Calculated properties

When RuCl₃ adsorbed on the Ru (0001) facet is calculated with detailed balance with unit sticking on rev-vdW-DF2 (remark: this method missed its lab check on binding energies; some starts fell apart, so it may be short-lived), the log10 of the desorption rate constant in s⁻¹ (200 °C) is -37.4, the log10 of the desorption rate constant in s⁻¹ (300 °C) is -27.8 and the log10 of the desorption rate constant in s⁻¹ (400 °C) is -21.1.
When an O atom (bonded to 1 In and 2 Ga; 3.62 Å from the defect) at interstitial H (charge -1; as a hydroxyl; nearest metals Ga at 2.4 Å, In at 2.4 Å, Ga at 2.4 Å, In at 2.7 Å and Ga at 2.7 Å) in amorphous In-Ga oxide (In:Ga = 2:1) is calculated with HSE06 on r2SCAN geometries (remark: such values missed their lab check; a learned potential made the glass; the structure isn't a minimum in HSE06; metals trap two of the electrons, and in HSE06 such forms are almost never as stable as charge +1), the quadrupole coupling C_Q of ¹⁷O is 6.10 MHz.
When Zr(NMe2)4 adsorbed on Ir(111), with a quarter layer of O in fcc hollows (2×2) (coverage 0.98 × 10¹⁴ cm⁻², molecular state) is calculated with r2SCAN+rVV10, the deformation energy of the surface is 0.75 eV, the deformation energy of the adsorbate is 3.05 eV, the interaction energy of the deformed adsorbate and surface is -7.67 eV and the nonlocal dispersion term of the adsorption energy is -1.53 eV.
When interstitial N next to interstitial O in diamond cubic Si (Fd-3m) (charge +1, atom: Si with 1 N at 1.72 Å, 1 O at 1.83 Å and 3 Si at 2.31 to 2.57 Å, 1.7 Å from the defect) is calculated with HSE06 ΔSCF on r2SCAN geometries (remark: such values missed their lab check; one k-point can split like atoms by about 0.3 eV; the frozen core may make Si's shifts 10 to 20% too large), the core-level Si 2p binding-energy shift (relative to the perfect crystal) is 2.00 eV.
When gaseous Nb(OEt)2 (name: diethoxoniobium) is calculated with ωB97M-V//ωB97X-D3(BJ), the ground-state spin multiplicity is 4.
We ran r2SCAN + one-dimensional multiphonon theory with HSE06 coupling on Mg on Si's site next to Sn on Si's site in α-quartz SiO2 (P3221) (net spin 0 μB at charge 0 and 1 μB at charge -1) (remark: it has rearranged away from the named sites; a lower electronic state was found; one vibration describes it poorly; such values missed their lab check badly, and real capture can be far faster) and found that its direct multiphonon capture cross-section at 300 K (electron capture at charge 0) is 1.8e-16 cm².
We ran r2SCAN+rVV10 on the perovskite modification of NaTaO₃ (space group Pnma, zero stress, pseudocubic axes with a ≤ b ≤ c) (remark: not checked against measurements; from finite fields, so perhaps 2-3% low) and found that its optical permittivity along a is 4.74, its optical permittivity along b is 4.74 and its optical permittivity along c is 4.71.
When a Cl atom (in CH3Cl2Si; bonded to Si; one of 2 alike) of reacted SiMeCl3 (split into CH3Cl2Si (on O) and Cl (with no bond to the surface)) on am-Al₂O₃ with a surface OH concentration of 7.2 per nm² (surface coverage 0.90 nm⁻²) is calculated with PBEsol ΔSCF on r2SCAN+rVV10 geometries (remark: its lab check passed, but had no case like this; one small patch, and a learned potential made the glass; the surface is metastable, as it has a lower form; other products may be lower), the core-level Cl 2p3/2 binding energy (from the vacuum level of the adsorbate-free surface, calibrated to one measured line) is 205.00 eV.
When HfO₂:Al (Pca2₁, Al on 12.5% of cation sites, 3.12% of O sites vacant for charge balance), dopants filling adjacent (010) cation planes in turn (variable-cell relaxation to zero stress, Hf₂₈Al₄O₆₂ supercell) is calculated with DFT-PBEsol (remark: not checked against measurements), the calculated band gap (counting any defect levels) is 4.00 eV.
We ran DFT-PBEsol on an ordered alloy with S on 1 of 8 P sites in InP (F-43m) (neutral In8P7S cell of symmetry F-43m, in shear on (111) along [11-2], other stresses relaxed) and found that its true shear stress (at 42% shear strain) is 2.22 GPa.
We ran r2SCAN with semicore states on a Ga atom (bonded to 5 O at 1.84 to 2.15 Å) (the lower in coupling of 2 such) in amorphous phase of InGaZnO₄ (270 K/ps quench) (sample 3, generated by quenching, no defect introduced) (remark: such values missed their lab check; a learned potential made the glass) and found that its quadrupole coupling C_Q of ⁷¹Ga is -17.7 MHz.
We ran DFT (r2SCAN) on P42/nmc-phase ZrO₂ whose cation sites are 6.25% Y and whose O sites are 1.56% vacant, the vacancies compensating the dopant (zero stress, one Zr₃₀Y₂O₆₃ special quasirandom structure (SQS)) (remark: the same calculation in r2SCAN+rVV10 missed its lab check) and found that its energy relative to the polar Pca21 phase is 3.9 meV per formula unit.
We ran hybrid DFT (HSE06) on C on Si's site with added H near the interface of SiO2 on the polar faces of 4H-SiC (5.8 Å into the 4H-SiC from interface 1, the Si face, (0001), of 4H-SiC against SiO2) (remark: one site in one model; the passivant doesn't stay bonded at the defect) and found that its net spin moment (charge state +1) is 0.00 μB.
When the gas-phase reaction PCl2(OiPr) → PCl2 + OiPr is calculated with PBE0-D3(BJ), the P-O distance to the leaving ligand in the reactant is 1.584 Å, the total Wiberg-Mayer bond order to the leaving ligand is 0.94, the relaxed force constant of the bond that breaks is 507 N/m, the Bader charge on the leaving ligand in the reactant is -0.74 e and the electronic dissociation energy to unrelaxed fragments is 381 kJ/mol.
We ran r2SCAN+rVV10 on the reaction HfCp2Me2 → Hf(C5H5)Me2* + C5H5* (HfCp2Me2 = bis(cyclopentadienyl)dimethylhafnium) on clean C54-TiSi₂(001) (surface cell area 1.57 nm²) (remark: this method missed its lab check on barriers; other bonds change too; the saddle may be that of another motion; the slab has a lower form) and found that its transition-state energy (relative to the separated reactants) is -1.11 eV.
When the reaction Al(CH3CH(CH2)CH3)2(N(CH3)2)* → Al(CH3CH(CH2)CH3)2* + N(CH3)2* on Al/Sc-terminated Al3Sc(111) is calculated with rev-vdW-DF2 (remark: this method puts whole depositions too far uphill), the reaction energy (each species adsorbed separately) is 0.15 eV.
We ran rev-vdW-DF2 on a 4-atom Cu cluster on bare α-MoO3(010) (unreacted with the surface) (remark: the same calculation in r2SCAN+rVV10 missed its lab check; may include a change of the surface itself) and found that its energy of the heaped or upright form less the flat-lying form is -0.94 eV.
When the reaction CH3N(C)CHC* → CH3NC* + CHC* on Al/Co-terminated CoAl(110) is calculated with optB88-vdW//rev-vdW-DF2 (remark: not checked against measurements; the program warned about an electronic state), the reaction energy (each species adsorbed separately) is 0.24 eV.
When the gas-phase ion-pair dissociation e⁻ + IrF₅ → IrF₄⁺ + F⁻ + e⁻ is calculated with CCSD(T)//ωB97X-D3(BJ) (remark: not checked against measurements; a ground state's spin is unsure), the thermochemical threshold energy at 0 K is 10.65 eV.
When a regular silicon-silicon bond near the interface of SiO₂ on Si₀.₅Ge₀.₅(001) biaxially strained to match silicon (1.4 Å into the Si0.5Ge0.5 from interface 1, at a site bonded to 1 Ge + 1 O + 2 Si, Fermi level at the VBM of Si0.5Ge0.5) is calculated with DFT (r2SCAN) (remark: one site in one model; not checked against measurements), the formation energy from the neutral site as built (charge +2) is 2.54 eV, the formation energy from the neutral site as built (charge 0) is -0.05 eV and the formation energy from the neutral site as built (charge -1) is 0.53 eV.
We ran r2SCAN with HSE06 band edges on Ga replacing Si in alpha-silicon nitride (Wyckoff position 6c, coordinated by 4 N at an average distance of 1.73 Å, most favourable growth conditions, Δμ_Ga = -0.27 eV and Δμ_Si = -1.6 eV relative to the elemental phases) (remark: not checked against measurements) and found that its formation energy with Fermi level at valence band top (charge -1) is 3.47 eV and its formation energy with Fermi level in mid gap is 0.41 eV.
We ran ωB97M-V//ωB97X-D3(BJ) on the gas-phase ion-pair formation e⁻ + SnH2(PMe3) → SnH2⁻ + PMe3⁺ + e⁻ (remark: not checked against measurements) and found that its thermochemical threshold energy at 0 K is 7.78 eV.
We ran ωB97M-V//ωB97X-D3(BJ) on the gas-phase dissociation AlCl(NHMe) → Al(NHMe) + Cl (remark: not checked against measurements) and found that its bond dissociation energy at 0 K is 3.21 eV.
We ran rev-vdW-DF2//r2SCAN+rVV10 on the reaction BH3(g) → BH2* + H* (dissociative adsorption; BH2 goes to the As atom and H to the Si atom) at the two atoms of one dimer (bare Si and bare As) on adsorbate-free Si(001)-(2×1) (2.36 nm² supercell) (remark: not checked against measurements) and found that its reaction energy (from the separated reactants to the product, at the best site found) is -1.07 eV.